Calculations on the (110) surface of Hf2Nb2Zn (I4/mmm) (9.4 Å film) with HSE (remark: doubtful: it includes the strain energy of another functional's geometry) yield a surface energy of 2.01 J/m2.

Calculations on Ni substituting for Cu (site 2 of 2) in KCu2NbSe4 (Pm) (1 in 8) with HSE06+SOC yield a calculated widest gap near the Fermi level of 2.526 eV, a calculated gap between filled and empty levels of 2.526 eV, a net spin moment of the cell of 0.990 μB, a largest spin moment on one atom of 0.943 μB and a largest orbital moment on one atom, in size of 0.227 μB.

Calculations on Ag substituting for Zn in Gd2ZnO4 (C2/m) (1 in 4) with r²SCAN yield a calculated widest gap near the Fermi level of 2.683 eV and a calculated gap between filled and empty levels of 0.425 eV.

Calculations on the CaNi4Si2 (101) surface (I4/mcm) (7.6 Å thick layer) with r²SCAN yield a density of states within about 0.2 eV of the Fermi level of 0.573 states/eV per atom.

Calculations on YNiAl5 (P4/mmm) with r2SCAN+rVV10 yield a formation energy of -0.48 eV/atom.

Calculations on Ti substituting for Al (site 2 of 3) in Al3B5P5As3 (P3m1) (1 in 9) with GGA-PBEsol yield a substitution energy of 0.40 eV.

Calculations on the (10-10) surface of TiMn2O6 (P-31m) (12.4 Å film) with PBEsol+U (remark: not the ground state) yield a magnetic moment of 0.67 μB/atom.

Calculations on the Tl4ZrTe4 (110) surface (C2/m) (4.0 Å thick layer) with HSE yield a calculated band gap of 1.24 eV.

With v2-sregTM, we obtain for the (001) surface of FrVTe2 (C2/c) (11.3 Å film) (remark: doubtful: the cell's symmetry or starting geometry may have kept it from a lower structure) a work function of 3.98 eV.

With HSE, we obtain for the neutral point defect Cd_i in Cs2CaCd2Te4 (C2/m) (supercell size: 36 atoms) a largest shift of a host atom of 0.312 Å.

Calculations on the TiMo3 (010) surface (Cmmm) (6.7 Å thick layer) with r²SCAN yield a work function of 4.72 eV.

With HSE, we obtain for a (101) film of CuInSn (about 11 Å thick ({111} on the underlying cubic axes), with Bi for the outermost In) a work function of 4.17 eV.

Calculations on the Ti5WGe2Si2 (010) surface (Cmmm) (6.5 Å thick layer) with r²SCAN yield a surface energy of 1.35 J/m2.

With r²SCAN, we obtain for the point defect Ga_Sn in Au5Ag5Sn2 (C2/m) (substitution level 1/6) a density of states within about 0.4 eV of the Fermi level of 0.278 states/eV per atom.

Calculations on HfTi3Ga2Si4 (Cm) with BEEF-vdW yield a density of states within about 0.4 eV of the Fermi level of 0.532 states/eV per atom and an energy of mixing from Hf2GaSi2 and Ti2GaSi2 in the Immm structure of 10.82 meV/atom.

Calculations on ordered CdSe0.5Te0.5 (I-42d) with HSE yield a calculated smallest direct gap of 1.419 eV.